Within HSE06, triclinic K2Ba4Sn7Sb2O24 (#2) (temperature: 300) is found to have a κ_L along the highest-κ_L direction (BTE, HSE06, 300 K) of 5.10 W m⁻¹ K⁻¹, a mean phonon thermal conductivity κ_ph at 300 K for isotopically pure material (Boltzmann transport, HSE06) of 3.31 W m⁻¹ K⁻¹, a four-phonon scattering rate normalized to the total rate for heat-carrying phonons at 300 K (BTE at the HSE06 level) of 6.4 %, a κ-weighted median phonon MFP (HSE06, BTE, 300 K) of 33.1 nm, a phonon thermal conductivity along a at 300 K from the BTE with HSE06 force constants of 1.60 W m⁻¹ K⁻¹ and a HSE06 phonon thermal conductivity in the b direction at 300 K from Boltzmann transport theory of 3.25 W m⁻¹ K⁻¹.
Within HSE06, rhombohedral BiScO3 (#148) (carriers: electrons) is found to have a minimum direct CB1–CB2 splitting near the CBM (HSE06, up to 5 eV) of 1.41 eV.
Within HSE06+D3, SnTe3O8 (Ia-3) is found to have a calculated band gap of 4.9 eV.
Mg2Mn(CN2)3 (P-3m1) was studied in HSE06, where its calculated direct gap E_g^dir equals 4.16 eV.
Within r2SCANh, rhombohedral Ga3AsS3 (#160) is found to have a calculated direct gap E_g^dir of 2.07 eV, a theoretical density of 4.20 g/cc and a signed distance to the hull of all other phases (positive above) of 39 meV/atom.
Within r²SCAN, monoclinic CuAlGeSiN4 (#7) is found to have a net spin moment of 0.0 μB per atom.
monoclinic LiLuTaN3 (#5) was studied in r2SCAN with the gap of HSE06, with independent particles, where its extinction coefficient k of the film at 193 nm equals 0.85 and its film refractive index at 193 nm equals 2.35.
Within r²SCAN, orthorhombic SrPtSb2 (#63) is found to have a ρ_ph(300 K) along the most conductive axis of 22.47 μΩ-cm.
Within r2SCAN+rVV10, cubic UOsTe (#216) is found to have a largest atom-resolved magnetic moment of 1.76 μB, a magnetization of 0.00 T, a magnitude of the spin polarization at the Fermi level of 0.00 % and an energy of the lowest non-ferromagnetic order relative to the ferromagnetic state of -26 meV per magnetic atom.
trigonal Ag2SnCl6 (#162) was studied in r2SCAN+rVV10, where its V/N equals 24 Å³/atom.
cubic Ba3LaTi4O12 (#229) was studied in r²SCAN, where its shear elastic modulus equals 110 GPa and its Young's modulus equals 275 GPa.
rhombohedral KAl8SnBi2Sb7 (#160) was studied in r²SCAN, where its net spin moment equals 0.0 μB per atom.